A pair made of a vacancy on the O sublattice and O-site N (V(O)–N(O)) in m-zirconium dioxide (charge 0, spin 1/2, on the O site with 4 Zr at a mean 2.21 Å and the O site with 3 Zr at a mean 2.09 Å, about C1 symmetry, nucleus: Zr with 7 O at 2.06 to 2.28 Å, 3.39 Å from the atom with the most spin) was studied in PBEsol on HSE06 geometries (remark: not checked against measurements), where its quadrupole coupling eQVzz/h of ⁹¹Zr equals -26.2 MHz.